Q: What does HSE06 give for NiRuSrO6 (11-20) (P312) (7.5 Å slab) (remark: doubtful)?
A: The maximum atom-resolved spin moment is 1.974 μB.

Q: What does PET-OMat-S (machine-learned potential) give for a neutral Mo vacancy in Ti3Mo2Cu (P4/mmm) (24-atom cell, from the pure elements)?
A: The formation enthalpy is 1.68 eV.

Task: estimate the r²SCAN result for MoWSi2C4 (11-20) (P3m1) (4.6 Å slab).
Answer: electron affinity 4.60 eV

Task: estimate the HSE06+D3 result for SbSe2 (C2/m).
Answer: a 16.21 Å, b-axis length 4.047 Å, c 12.32 Å, crystal density 5.638 g/cm³, mean nearest-neighbour (NN) spacing 2.504 Å and β (conventional cell) 125.4 °

Q: What does GGA-PBEsol give for Pd5Na10S9O (P1) (well-separated dopants) (remark: doubtful: the reference from which the result counts may be unsound)?
A: The energy of the pair relative to the two isolated defects is -0.095 eV.

Q: What does HISS give for Tl2Pb2Se3 (C2/m)?
A: The calculated bandgap energy is 0.93 eV.

Task: estimate the HISS result for Sn replacing In in InAgGeS4 (I-4) (1-in-5 replacement).
Answer: calculated largest Eg near the Fermi energy 1.493 eV, calculated energy separation between the highest filled and lowest empty states 0.754 eV, total magnetization of the cell 1 μB and maximum atom-resolved spin moment 0.179 μB

Task: estimate the HSE06+D3(BJ) result for N replacing Se in 2H-TaSe2 (P63/mmc) (1-in-16 replacement) (remark: doubtful: the cell isn't fully relaxed).
Answer: density of states N(E) averaged over approximately EF ± 0.4 eV 0.521 states/eV per atom

Task: estimate the PET-MAD-S 1.6 (machine-learned potential) result for Cu2LaSrAs2 (P-3m1).
Answer: lowest zone-centre optic mode frequency (negative when imaginary) 82.25 cm-1

Task: estimate the r²SCAN result for a neutral Ga vacancy in a sheet of GaSF (48-atom supercell, elemental reference states).
Answer: formation enthalpy 6.50 eV

Q: What does r²SCAN give for the (010) surface of ScAgF4 (P21/c) (10.3 Å film)?
A: The ionization potential (IP) is 6.69 eV.

Q: What does GGA-PBEsol give for ScSH (11-20) (P-6m2) (3.5 Å slab)?
A: The γ_surf is 1.04 J m-2.

Q: What does r²SCAN give for a neutral La-on-Mg antisite defect in La4Mg3 (P2/m) (supercell of 28 atoms)?
A: The density of states N(E) averaged over approximately EF ± 0.4 eV is 1.235 states/eV per atom.

Task: estimate the HISS result for a neutral H interstitial in Nb3C2 (R-3c) (supercell of 40 atoms).
Answer: density of states N(E) averaged over approximately EF ± 0.4 eV 0.343 states/eV per atom

Q: What does LDA give for a neutral Ge vacancy (6-fold site) in Sn3Ge2SiN8 (R3m) (supercell of 56 atoms) (remark: doubtful: the moment doesn't fit the electron count, so bands are partly filled on this k-mesh)?
A: The calculated largest Eg near the Fermi energy is 1.266 eV and the calculated energy separation between the highest filled and lowest empty states is 0.000 eV.

Q: What does mTASK give for Y2Sc2CSn2 (001) (I4/mmm) (15.5 Å slab)?
A: The ionization potential (IP) is 2.40 eV.